First-principles data

With GGA-PBE, we obtain for M-type LuTaO₄ (under biaxial strain of -1.5% in the (010) plane) a lattice parameter a of 6.836 Å, a b of 11.01 Å, a length of lattice vector c of 4.974 Å, a volumetric mass density of 9.881 g/cm^3, an average nearest-neighbor distance ⟨d_NN⟩ of 1.957 Å and a shortest Lu–neighbor distance in the first coordination shell of 2.214 Å. Experimentally, unstrained LuTaO4 (phase not stated) has a density of 9.75 g/cm³.